First-principles data

Q: What does PET-OMAD-S (machine-learned potential) give for BaZnCdGa2 (space group Imm2)?
A: The atomic volume is 23 Å^3/atom.

Task: estimate the mBEEF result for YCr2Ge2 (space group I4/mmm).
Answer: magnetic moment 0.0 μ_B/atom

Q: What does AM05 give for Hf3NbC2N2 (space group R3m)?
A: The electronic density of states near the Fermi level (within about 0.2 eV) is 0.283 states/eV per atom.

Task: estimate the PET-OMAD-S (machine-learned potential) result for Mg6S5Se (space group R3m).
Answer: atomic volume 23 Å^3/atom

Q: What does HSEsol give for C28H24N2O4S4 (space group P-1) (at 2 GPa)?
A: The calculated direct band gap is 1.746 eV.

Task: estimate the r2SCAN+D3(BJ) result for Ge3SSe3Te2 (space group P3m1).
Answer: formation energy from the elements -0.1 eV atom⁻¹

Q: What does DFT (PBEsol) give for FrCsPtH2 (space group I4mm)?
A: The atomic volume is 25 Å^3/atom.

Task: estimate the DFT-LDA result for Cs3TaO4 (space group I-42m).
Answer: conduction-band effective mass 0.47 m0